Calculated properties

formula, space group, theory, result
tetragonal Zr2CuSi2PSe, "P4/nmm, tetragonal", r2SCAN, V/N 16.8 Å^3/atom
orthorhombic BiSbSeS2, "Pnma, orthorhombic", HSE06+D3, computed smallest direct gap 1.55 eV; computed band gap in the presence of spin-orbit coupling 1.14 eV; mass density 6.45 g/cc; energy relative to competing phases 11 meV atom⁻¹